Calculated properties

When orthorhombic Tl6SiGeF14 in Cmmm is calculated with RPBE (remark: doubtful), the harmonic average of the effective mass of holes over crystal directions is 1.189 mₑ.
When monoclinic MgGeO3 in C2/m is calculated with LDA (remark: doubtful), the harmonic average of the effective mass of holes over crystal directions is 3.134 mₑ.
When CsKF2 in P4/mmm is calculated with r²SCAN (remark: doubtful), the harmonic average of the effective mass of holes over crystal directions is 1.589 mₑ.
When tetragonal KO4Br in I41/a is calculated with RPBE, the harmonic average of the effective mass of holes over crystal directions is 6.438 mₑ.
When monoclinic Al5In3P4As2Sb2 in Cm is calculated with r²SCAN, the harmonic average of the effective mass of holes over crystal directions is 0.242 mₑ.
We ran PBE on CsPbBrCl2 in Pmn21 and found that its harmonic average of the effective mass of holes over crystal directions is 1.707 mₑ.
We ran PBE on trigonal In3Al2BN6 in P31m and found that its harmonic average of the effective mass of holes over crystal directions is 0.359 mₑ, its shear modulus (VRH average) is 72.71 GPa, its E_Hill is 189.2 GPa, its maximum phonon frequency at Γ (simulation cell) is 892.8 1/cm, its Poisson's ratio from the Hill-averaged bulk and shear moduli is 0.301 and its speed of sound (longitudinal, polycrystalline) is 6.787 km/s.
We ran mBJ on tetragonal potassium sodium indium telluride KNaIn2Te4 in I422 and found that its harmonic average of the effective mass of holes over crystal directions is 0.675 mₑ.